{"compound": "Tl2Y2SnS5", "space_group": "R3m", "system": "gap: HSE06, wavelength: 589, thickness: 500", "method": "r2SCAN+rVV10 with independent particles and HSE06's gap", "IPA optical dielectric constant": 8.05}